Computed values

Compound & Case & Functional & Remark & Result \\
\hline
mono-F-terminated Si(111), one F per top-layer Si & etch step ClF(g) → Cl (on the site's own Si) + F (on the site's own Si), with the surface's Si-Si (the named bond) and Si-F parted, and Si-F formed (the first reaction of ClF near the Si-Si back bond of (*Si)3SiF), 1.15 nm² surface cell & HSE06-D3(BJ)//r²SCAN+rVV10 & not checked against measurements & reactant adsorption energy before reaction (negative means binding) -0.09 eV; ΔE from the separated reactants to the product -3.70 eV \\
clean InAs(110) & reaction H2 → H* + H* (dissociative adsorption), 1.57 nm² surface cell & ωB97M-V//r²SCAN+rVV10 & not checked against measurements & reactant adsorption energy (negative if bound) -0.11 eV; ΔE$_{rxn}$ from the separated reactants to the product 0.34 eV; product energy referenced to the separated reactants, at the energetically preferred site found -0.04 eV \\
hydroxylated α-cristobalite SiO$_{2}$(101) (single silanols, 4.9 OH/nm²) & reaction O-SiHMe(OEt)* + H2O → O-SiHMe(OH)* + EtOH (co-reactant's ligand exchange; following O-H* + SiHMe(OEt)2 → O-SiHMe(OEt)* + EtOH; the grafted Si is bonded to one O of the surface), 1.63 nm² supercell & HSE06-D3(BJ)//r²SCAN+rVV10 with a CCSD(T) cluster correction & not checked against measurements & E$_{ads}$ before reaction (negative = bound) -0.76 eV; reaction energy from separated reactants to separated products 0.10 eV; reaction energy from isolated reactants to adsorbed products (before desorption) -0.73 eV; energy cost of releasing the product molecule from the surface into the gas phase 0.83 eV \\
amorphous Al$_{2}$O$_{3}$ surface bearing 7.2 OH groups per nm² & reaction O-H* + SiH3(NiPr2) → O-SiH3* + HNiPr2 (first ligand exchange), 1.11 nm² surface cell & HSE06-D3(BJ)//r²SCAN+rVV10 & not checked against measurements; one patch of a glass that a learned potential made & reactant adsorption energy (negative if bound) -0.98 eV; reaction energy from separated reactants to separated products -0.79 eV; energy of reaction from isolated reactants to isolated products, at the best site identified -1.04 eV; reaction energy from separated reactants to adsorbed products, before desorption -1.23 eV; E$_{des}$ (product) 0.44 eV \\
InF$_{3}$ (01$\bar{1}$2) surface & ligand transfer F* + HCOOH → HCOO* + HF, which hands HCOO to a top In atom (originally bonded to 6 F), 1.17 nm² surface cell & r²SCAN+rVV10 & not checked against measurements & reactant adsorption energy before reaction (negative means binding) -1.19 eV; reaction energy from the separated reactants to the adsorbed products, before desorption -0.45 eV; E$_{rxn}$ for the most stable form of the surface found, isolated reactants to isolated products -0.64 eV \\
adatom-reconstructed clean Ge(111)-2×2 & reaction InCl3(g) → InCl2* + Cl* (dissociative adsorption; InCl2 goes to the Ge rest atom and Cl to the Ge adatom) at an adatom and the nearest rest atom (bare Ge and bare Ge), 1.66 nm² surface cell & RPBE//r²SCAN+rVV10 & not checked against measurements & reactant adsorption energy (negative if bound) -1.02 eV; ΔE$_{rxn}$ from the separated reactants to the product -0.92 eV \\
bare wurtzite ZnO(10-10) & reaction H2 → H* + H* (dissociative adsorption), 1.34 nm² supercell & HSE06-D3(BJ)//r²SCAN+rVV10 & not checked against measurements & E$_{ads}$ before reaction (negative = bound) -0.20 eV; ΔE from isolated reactants to the product in its lowest-energy configuration found -0.68 eV \\
hydroxylated monoclinic HfO$_{2}$ ($\bar{1}$11) with terminal OH, bridging OH and H$_{2}$O densities of 2.3, 2.3 and 2.3 nm⁻² respectively & reaction O-H* + ZnEt2 → O-ZnEt* + C2H6 (first ligand exchange), 1.31 nm² surface cell & HSE06-D3(BJ)//r²SCAN+rVV10 & not checked against measurements & reactant adsorption energy (negative if bound) -1.13 eV; energy of reaction from isolated reactants to isolated products, at the best site identified -1.97 eV \\